DFT results

## CsLiBi₂ [R3̄m]
r2SCAN meta-GGA results
ΔEf: -0.4 eV per atom

## Cs₂CuScCl₆ [Fm3̄m]
HSE06 hybrid DFT results
ΔEf: -1.9 eV per atom

## SrRh3B2 [P6/mmm]
r2SCAN meta-GGA results
ΔEf: -0.6 eV per atom

## Ca2ThS3 [C2/m]
r2SCAN meta-GGA results
ΔEf: -2.2 eV per atom